Relaxed structures from a DFT study of Mn on Ge's site at the perfect screw dislocation in Ge (Fd-3m)

They can include metastable forms and reference structures, such as a clean host or a free molecule. Learned potentials proposed many of the starting structures, and made any amorphous part.

The defect in the dipole's cell (Ge575Mn, charge +1, net moment 4 μB), relaxed in r2SCAN:
576
Lattice="21.2816 -19.7002 2.0054 20.7081 19.7002 -2.014 0 0 16.0607" pbc="T T T"
Ge 30.175 10.249 -0.995
Ge 27.84 9.476 -0.764
Ge 13.864 6.907 -0.667
Ge 13.866 9.368 -0.732
Ge 25.526 6.194 -0.56
Ge 16.185 10.205 -0.588
Ge 23.175 10.284 -0.566
Ge 25.486 13.589 -0.603
Ge 18.554 6.138 -0.495
Ge 20.869 6.981 -0.482
Ge 20.856 9.442 -0.525
Ge 16.18 12.667 -0.547
Ge 23.165 12.747 -0.511
Ge 18.495 13.507 -0.47
Ge 18.588 3.679 -0.348
Ge 18.468 15.966 -0.322
Ge 20.775 16.822 -0.306
Ge 14.189 -0.473 0.044
Ge 16.448 0.379 -0.039
Ge 40.794 0.398 0.022
Ge 20.714 19.279 -0.041
Ge 5.836 0.471 0.087
Ge 30.081 0.518 0.302
Ge 14.116 -2.938 0.372
Ge 5.714 2.92 0.374
Ge 36.071 3.617 0.417
Ge 27.986 -2.832 0.454
Ge 33.759 2.745 0.546
Ge 8.046 3.672 0.625
Ge 11.836 -3.875 0.668
Ge 8.045 6.152 0.725
Ge 30.442 -6.999 0.845
Ge 11.826 -6.296 0.751
Ge 31.357 6.964 0.892
Ge 10.357 9.423 0.992
Ge 31.36 9.428 0.961
Ge 9.472 -6.988 1.09
Ge 10.359 6.955 1.08
Ge 32.766 -6.223 1.186
Ge 29.008 6.259 1.227
Ge 12.69 10.206 1.23
Ge 29.005 3.832 1.311
Ge 26.678 10.288 1.292
Ge 32.598 -3.786 1.369
Ge 7.061 -2.776 1.442
Ge 12.751 2.8 1.396
Ge 15.049 6.109 1.388
Ge 17.36 9.403 1.437
Ge 24.35 9.471 1.424
Ge 26.673 12.757 1.352
Ge 15.005 13.488 1.447
Ge 15.07 3.645 1.542
Ge 22.044 6.168 1.533
Ge 17.369 6.942 1.486
Ge 24.36 7.009 1.458
Ge 19.677 10.243 1.482
Ge 19.665 12.703 1.531
Ge 21.978 13.545 1.52
Ge 4.746 -3.642 1.568
Ge 34.972 -2.971 1.649
Ge 26.717 2.916 1.588
Ge 10.752 -0.567 1.674
Ge 19.765 2.857 1.694
Ge 22.072 3.706 1.673
Ge 21.944 16.004 1.671
Ge 34.934 -0.514 1.942
Ge 26.65 0.454 1.915
Ge 17.543 -0.452 2.03
Ge 24.391 -0.399 1.985
Ge 2.289 0.44 1.994
Ge 12.969 0.371 1.959
Ge 19.846 0.402 1.976
Ge 37.266 0.356 2.021
Ge 6.971 -0.34 2.117
Ge 20.034 -16.845 2.289
Ge 22.341 -15.989 2.303
Ge 22.249 -3.697 2.293
Ge 17.598 -2.911 2.273
Ge 24.561 -2.847 2.328
Ge 22.319 -13.529 2.438
Ge 19.958 -7 2.435
Ge 22.273 -6.157 2.439
Ge 15.289 -3.754 2.381
Ge 29.316 -3.622 2.438
Ge 37.246 2.812 2.377
Ge 4.546 3.745 2.386
Ge 17.657 -12.768 2.485
Ge 24.634 -12.688 2.508
Ge 17.65 -10.304 2.534
Ge 24.632 -10.227 2.537
Ge 19.968 -9.462 2.485
Ge 15.302 -6.213 2.525
Ge 15.337 -13.612 2.582
Ge 26.947 -6.929 2.591
Ge 10.623 -2.893 2.615
Ge 12.987 -9.5 2.743
Ge 26.948 -9.384 2.669
Ge 12.988 -7.047 2.745
Ge 32.558 3.631 2.682
Ge 29.266 -6.087 2.76
Ge 9.199 3.008 2.758
Ge 32.551 6.103 2.82
Ge 30.167 0.527 2.978
Ge 9.101 0.599 3.046
Ge 30.177 10.262 3.025
Ge 33.968 -7.037 3.223
Ge 8.298 -6.131 3.168
Ge 30.22 2.961 3.229
Ge 11.548 6.117 3.158
Ge 8.313 -3.656 3.286
Ge 11.551 3.645 3.307
Ge 27.853 7.01 3.293
Ge 13.861 9.404 3.284
Ge 27.847 9.474 3.277
Mn 31.491 -2.812 3.369
Ge 13.87 6.935 3.353
Ge 16.186 10.217 3.428
Ge 23.171 10.276 3.446
Ge 25.481 13.577 3.399
Ge 18.547 6.131 3.517
Ge 25.529 6.197 3.462
Ge 20.863 6.974 3.529
Ge 20.853 9.436 3.487
Ge 16.177 12.677 3.465
Ge 23.162 12.738 3.499
Ge 18.491 13.516 3.547
Ge 36.263 -3.752 3.609
Ge 3.539 -2.837 3.635
Ge 16.264 2.819 3.608
Ge 25.552 3.737 3.591
Ge 38.576 -2.911 3.702
Ge 23.245 2.891 3.702
Ge 18.577 3.669 3.662
Ge 18.462 15.978 3.694
Ge 20.768 16.827 3.714
Ge 27.998 -0.348 3.854
Ge 38.53 -0.452 3.96
Ge 3.377 -0.392 3.991
Ge 21.015 -0.42 4.013
Ge 16.309 0.371 3.982
Ge 23.301 0.435 3.982
Ge 40.832 0.403 4.002
Ge 20.692 19.282 4
Ge 13.988 -0.488 4.093
Ge 33.917 0.366 4.082
Ge 5.635 0.461 4.067
Ge 23.523 -16.805 4.282
Ge 18.854 -16.035 4.331
Ge 18.771 -3.729 4.296
Ge 21.08 -2.877 4.268
Ge 18.793 -6.189 4.437
Ge 25.813 -3.646 4.379
Ge 14.112 -2.938 4.385
Ge 28.172 -2.793 4.438
Ge 5.713 2.925 4.39
Ge 36.069 3.646 4.449
Ge 18.832 -13.571 4.472
Ge 25.813 -13.495 4.518
Ge 21.149 -12.723 4.455
Ge 21.144 -10.259 4.494
Ge 23.464 -9.416 4.53
Ge 16.478 -7.028 4.519
Ge 23.46 -6.952 4.471
Ge 31.749 -0.624 4.547
Ge 14.169 -12.79 4.638
Ge 16.482 -9.49 4.558
Ge 25.785 -6.11 4.561
Ge 11.778 -3.688 4.645
Ge 33.752 2.803 4.608
Ge 28.134 -12.673 4.686
Ge 14.167 -10.333 4.701
Ge 28.138 -10.211 4.694
Ge 7.991 3.865 4.678
Ge 30.474 -6.93 4.839
Ge 11.781 -6.168 4.752
Ge 8.003 6.287 4.753
Ge 30.465 -9.405 4.936
Ge 31.364 6.946 4.895
Ge 31.358 9.414 4.969
Ge 10.363 9.45 4.999
Ge 9.466 -6.97 5.115
Ge 10.356 6.984 5.082
Ge 32.814 -6.165 5.18
Ge 29.051 6.137 5.249
Ge 32.896 -3.696 5.252
Ge 12.686 10.246 5.252
Ge 26.66 10.311 5.302
Ge 7.07 -2.816 5.421
Ge 12.762 2.76 5.442
Ge 29.063 3.653 5.356
Ge 15.048 6.092 5.398
Ge 17.36 9.4 5.449
Ge 24.344 9.47 5.44
Ge 26.656 12.769 5.37
Ge 22.036 6.171 5.546
Ge 17.368 6.936 5.501
Ge 24.351 7.009 5.473
Ge 19.679 10.241 5.495
Ge 19.67 12.704 5.542
Ge 15.011 13.495 5.469
Ge 21.986 13.549 5.533
Ge 4.752 -3.662 5.568
Ge 26.727 2.911 5.601
Ge 15.078 3.623 5.561
Ge 35.172 -2.913 5.659
Ge 9.068 0.553 5.687
Ge 19.757 2.859 5.704
Ge 22.064 3.71 5.682
Ge 21.956 16.01 5.682
Ge 26.858 0.461 5.886
Ge 17.539 -0.456 5.992
Ge 35.206 -0.45 5.968
Ge 6.853 -0.387 5.981
Ge 24.534 -0.39 5.991
Ge 19.823 0.402 5.961
Ge 37.457 0.396 6.035
Ge 12.85 0.325 6.122
Ge 2.285 0.437 6.061
Ge 20.048 -16.842 6.297
Ge 22.353 -15.992 6.312
Ge 22.279 -3.686 6.298
Ge 17.59 -2.911 6.277
Ge 24.605 -2.839 6.334
Ge 22.331 -13.53 6.45
Ge 15.284 -3.759 6.398
Ge 37.29 2.836 6.382
Ge 4.541 3.742 6.399
Ge 17.662 -12.754 6.504
Ge 24.646 -12.687 6.522
Ge 19.974 -9.451 6.502
Ge 19.967 -6.99 6.454
Ge 15.301 -6.218 6.531
Ge 22.285 -6.147 6.456
Ge 15.343 -13.593 6.611
Ge 17.655 -10.292 6.551
Ge 24.641 -10.227 6.552
Ge 26.965 -6.941 6.609
Ge 29.323 -3.645 6.633
Ge 9.199 2.879 6.624
Ge 12.981 -9.498 6.727
Ge 26.966 -9.408 6.681
Ge 12.979 -7.037 6.709
Ge 32.517 3.638 6.738
Ge 29.29 -6.117 6.792
Ge 10.622 -3.021 6.777
Ge 32.53 6.113 6.847
Ge 30.174 10.249 7.033
Ge 10.721 -0.611 7.059
Ge 31.753 -0.584 7.104
Ge 8.276 -6.128 7.192
Ge 31.675 -3.011 7.239
Ge 11.526 6.116 7.159
Ge 33.96 -6.982 7.256
Ge 8.27 -3.657 7.334
Ge 11.51 3.641 7.286
Ge 27.842 7.022 7.254
Ge 13.864 9.378 7.28
Ge 27.84 9.475 7.259
Ge 30.206 2.876 7.403
Ge 13.862 6.914 7.352
Ge 16.185 10.207 7.44
Ge 25.484 13.588 7.427
Ge 18.554 6.139 7.534
Ge 25.528 6.19 7.466
Ge 20.869 6.981 7.547
Ge 20.856 9.443 7.505
Ge 23.174 10.284 7.463
Ge 16.182 12.669 7.48
Ge 23.163 12.748 7.519
Ge 3.561 -2.841 7.641
Ge 16.282 2.825 7.632
Ge 25.547 3.73 7.604
Ge 18.497 13.509 7.56
Ge 36.308 -3.751 7.652
Ge 38.601 -2.903 7.745
Ge 23.237 2.89 7.705
Ge 18.588 3.679 7.68
Ge 18.485 15.967 7.717
Ge 20.786 16.823 7.731
Ge 33.895 0.343 7.944
Ge 23.292 0.43 7.944
Ge 3.517 -0.392 8.013
Ge 20.989 -0.42 7.997
Ge 27.87 -0.385 8.029
Ge 38.539 -0.45 8.03
Ge 16.447 0.378 7.988
Ge 40.818 0.409 8.048
Ge 20.72 19.279 7.991
Ge 14.188 -0.474 8.072
Ge 5.835 0.471 8.116
Ge 23.516 -16.804 8.307
Ge 18.882 -16.011 8.341
Ge 18.769 -3.723 8.301
Ge 21.081 -2.876 8.268
Ge 25.772 -3.659 8.413
Ge 14.113 -2.939 8.4
Ge 30.068 0.57 8.396
Ge 5.713 2.92 8.403
Ge 18.849 -13.555 8.484
Ge 25.812 -13.499 8.542
Ge 21.161 -12.714 8.465
Ge 21.151 -10.255 8.507
Ge 23.467 -9.416 8.543
Ge 16.469 -7.026 8.535
Ge 23.462 -6.956 8.487
Ge 18.786 -6.185 8.45
Ge 28.094 -2.816 8.542
Ge 36.085 3.636 8.451
Ge 16.477 -9.488 8.574
Ge 25.782 -6.12 8.574
Ge 33.774 2.774 8.589
Ge 14.154 -12.774 8.659
Ge 14.15 -10.305 8.715
Ge 28.13 -10.208 8.742
Ge 11.833 -3.875 8.696
Ge 8.046 3.671 8.654
Ge 28.125 -12.662 8.753
Ge 11.825 -6.296 8.78
Ge 8.045 6.15 8.753
Ge 30.468 -6.964 8.875
Ge 31.355 6.971 8.922
Ge 30.465 -9.432 8.963
Ge 10.358 9.418 9.021
Ge 31.36 9.433 8.991
Ge 9.471 -6.989 9.118
Ge 10.359 6.951 9.108
Ge 32.784 -6.168 9.246
Ge 28.993 3.864 9.342
Ge 29 6.282 9.256
Ge 12.696 10.185 9.253
Ge 26.678 10.286 9.319
Ge 32.788 -3.694 9.375
Ge 12.75 2.8 9.423
Ge 15.047 6.109 9.41
Ge 26.673 12.756 9.381
Ge 7.058 -2.777 9.473
Ge 17.368 6.941 9.515
Ge 24.361 7.008 9.485
Ge 17.357 9.403 9.467
Ge 24.351 9.47 9.452
Ge 19.675 10.242 9.512
Ge 15.009 13.479 9.479
Ge 4.742 -3.643 9.6
Ge 26.715 2.92 9.619
Ge 15.069 3.645 9.567
Ge 22.044 6.167 9.561
Ge 19.662 12.703 9.564
Ge 21.976 13.544 9.553
Ge 35.114 -2.936 9.651
Ge 10.752 -0.568 9.703
Ge 19.764 2.857 9.722
Ge 22.072 3.704 9.699
Ge 21.942 16.002 9.712
Ge 26.637 0.455 9.938
Ge 35.01 -0.487 9.962
Ge 24.38 -0.396 10.015
Ge 2.292 0.439 10.026
Ge 12.969 0.371 9.987
Ge 19.845 0.401 10.002
Ge 37.32 0.376 10.047
Ge 17.542 -0.451 10.056
Ge 6.968 -0.342 10.148
Ge 20.046 -16.835 10.318
Ge 22.349 -15.982 10.333
Ge 22.244 -3.697 10.315
Ge 17.597 -2.91 10.295
Ge 24.55 -2.844 10.349
Ge 15.289 -3.753 10.406
Ge 37.264 2.826 10.407
Ge 4.544 3.739 10.417
Ge 22.325 -13.522 10.467
Ge 17.664 -12.759 10.516
Ge 24.639 -12.683 10.538
Ge 19.971 -9.458 10.514
Ge 19.96 -6.997 10.464
Ge 22.274 -6.155 10.468
Ge 15.345 -13.599 10.615
Ge 17.653 -10.298 10.564
Ge 24.638 -10.221 10.568
Ge 26.96 -6.919 10.631
Ge 15.301 -6.212 10.554
Ge 10.623 -2.893 10.644
Ge 26.954 -9.378 10.703
Ge 29.318 -3.649 10.685
Ge 32.554 3.645 10.718
Ge 12.987 -9.497 10.773
Ge 12.988 -7.045 10.774
Ge 29.297 -6.123 10.82
Ge 9.197 3.005 10.788
Ge 32.548 6.113 10.851
Ge 30.089 0.609 11.007
Ge 9.099 0.596 11.076
Ge 30.177 10.265 11.056
Ge 33.982 -7.064 11.248
Ge 8.298 -6.132 11.197
Ge 11.546 6.11 11.187
Ge 8.312 -3.656 11.316
Ge 30.2 3.018 11.27
Ge 11.55 3.639 11.336
Ge 27.848 7.02 11.327
Ge 13.864 9.385 11.312
Ge 27.845 9.481 11.309
Ge 31.621 -2.889 11.384
Ge 13.871 6.922 11.381
Ge 25.482 13.574 11.43
Ge 18.546 6.13 11.546
Ge 25.526 6.201 11.492
Ge 20.853 9.434 11.517
Ge 16.184 10.211 11.461
Ge 23.171 10.274 11.476
Ge 16.173 12.673 11.503
Ge 23.162 12.736 11.53
Ge 16.262 2.821 11.637
Ge 25.545 3.742 11.62
Ge 20.863 6.972 11.558
Ge 18.487 13.513 11.582
Ge 36.281 -3.763 11.652
Ge 38.586 -2.915 11.744
Ge 3.538 -2.84 11.672
Ge 23.24 2.894 11.731
Ge 18.576 3.667 11.691
Ge 18.444 15.973 11.745
Ge 20.756 16.823 11.757
Ge 27.958 -0.34 11.898
Ge 38.542 -0.456 11.997
Ge 3.374 -0.395 12.026
Ge 21.006 -0.419 12.041
Ge 16.309 0.371 12.011
Ge 23.289 0.439 12.011
Ge 40.839 0.4 12.038
Ge 20.686 19.277 12.04
Ge 13.988 -0.487 12.122
Ge 33.968 0.369 12.08
Ge 5.633 0.456 12.1
Ge 23.523 -16.808 12.313
Ge 18.761 -3.73 12.32
Ge 21.063 -2.877 12.287
Ge 18.867 -16.026 12.361
Ge 25.739 -3.643 12.421
Ge 14.114 -2.937 12.414
Ge 31.751 -0.574 12.352
Ge 5.709 2.919 12.421
Ge 18.838 -13.565 12.502
Ge 25.808 -13.504 12.548
Ge 21.153 -12.72 12.485
Ge 21.144 -10.258 12.524
Ge 16.476 -7.028 12.549
Ge 23.454 -6.955 12.501
Ge 18.79 -6.189 12.465
Ge 28.053 -2.782 12.526
Ge 36.071 3.643 12.477
Ge 16.482 -9.488 12.588
Ge 23.462 -9.418 12.56
Ge 25.772 -6.111 12.592
Ge 33.753 2.798 12.629
Ge 14.17 -12.785 12.669
Ge 28.128 -12.689 12.717
Ge 14.166 -10.329 12.732
Ge 28.128 -10.232 12.726
Ge 11.78 -3.688 12.674
Ge 7.988 3.856 12.71
Ge 11.782 -6.168 12.782
Ge 7.997 6.274 12.784
Ge 30.461 -6.991 12.897
Ge 31.36 6.95 12.928
Ge 30.456 -9.451 12.977
Ge 10.359 9.42 13.038
Ge 31.358 9.418 13.001
Ge 9.466 -6.968 13.146
Ge 10.352 6.961 13.117
Ge 32.816 -6.308 13.234
Ge 32.819 -3.89 13.32
Ge 29.044 6.153 13.287
Ge 12.689 10.19 13.293
Ge 26.661 10.311 13.337
Ge 29.049 3.675 13.398
Ge 15.048 6.091 13.432
Ge 26.657 12.768 13.402
Ge 7.073 -2.818 13.453
Ge 12.762 2.759 13.473
Ge 17.369 6.933 13.532
Ge 24.35 7.009 13.505
Ge 17.36 9.397 13.481
Ge 24.344 9.47 13.471
Ge 19.679 10.239 13.526
Ge 14.997 13.481 13.508
Ge 4.755 -3.664 13.601
Ge 26.715 2.923 13.634
Ge 15.078 3.621 13.593
Ge 22.035 6.171 13.577
Ge 19.67 12.701 13.574
Ge 21.986 13.547 13.563
Ge 35.093 -2.95 13.656
Ge 9.068 0.55 13.719
Ge 19.755 2.859 13.735
Ge 22.062 3.711 13.715
Ge 21.957 16.009 13.714
Ge 26.829 0.475 13.926
Ge 17.537 -0.454 14.024
Ge 35.178 -0.486 13.994
Ge 6.854 -0.39 14.012
Ge 24.51 -0.387 14.024
Ge 19.821 0.402 13.993
Ge 2.28 0.432 14.097
Ge 37.435 0.369 14.062
Ge 12.851 0.324 14.154
Ge 20.049 -16.845 14.329
Ge 22.353 -15.996 14.344
Ge 22.23 -3.691 14.326
Ge 17.59 -2.91 14.308
Ge 15.284 -3.758 14.429
Ge 24.531 -2.838 14.36
Ge 37.277 2.815 14.411
Ge 4.537 3.735 14.431
Ge 22.328 -13.535 14.481
Ge 17.66 -12.757 14.534
Ge 19.969 -9.455 14.532
Ge 19.958 -6.995 14.483
Ge 22.273 -6.151 14.484
Ge 15.343 -13.596 14.641
Ge 24.641 -12.695 14.553
Ge 17.652 -10.295 14.581
Ge 24.632 -10.236 14.581
Ge 26.946 -6.957 14.635
Ge 15.302 -6.218 14.561
Ge 29.255 -3.665 14.644
Ge 26.955 -9.422 14.711
Ge 12.979 -7.036 14.74
Ge 9.199 2.875 14.657
Ge 12.981 -9.497 14.759
Ge 29.267 -6.139 14.827
Ge 10.626 -3.022 14.808
Ge 32.512 3.63 14.761
Ge 32.527 6.107 14.874
Ge 31.725 -0.655 14.992
Ge 10.722 -0.612 15.09
Ge 8.278 -6.128 15.224
Ge 31.607 -3.072 15.246
Ge 11.527 6.11 15.196
Ge 33.971 -7.061 15.298
Ge 11.51 3.635 15.321
Ge 27.841 7.023 15.296
Ge 8.274 -3.658 15.366
Ge 30.205 2.853 15.421
Ge 25.542 3.736 15.641
Ge 36.211 -3.763 15.69
Ge 3.562 -2.842 15.672
Ge 16.282 2.826 15.666
Ge 23.234 2.892 15.739
Ge 38.534 -2.917 15.784
Ge 33.839 0.302 15.948
Ge 3.518 -0.393 16.045
Ge 20.985 -0.42 16.032
Ge 23.287 0.434 15.983
Ge 38.507 -0.463 16.069
Ge 27.85 -0.388 16.05
Ge 23.511 -16.81 16.34
Ge 18.761 -3.724 16.339
Ge 21.069 -2.876 16.309
Ge 18.871 -16.026 16.371
Ge 25.694 -3.678 16.411
Ge 18.841 -13.567 16.514
Ge 21.153 -12.724 16.496
Ge 21.142 -10.265 16.537
Ge 23.444 -6.969 16.514
Ge 18.784 -6.186 16.482
Ge 25.805 -13.508 16.573
Ge 16.475 -9.491 16.605
Ge 23.457 -9.427 16.573
Ge 16.467 -7.029 16.566
Ge 25.759 -6.135 16.597
Ge 14.151 -12.779 16.688
Ge 14.148 -10.309 16.745
Ge 28.117 -12.676 16.783
Ge 28.117 -10.226 16.771
Ge 30.449 -9.457 16.993
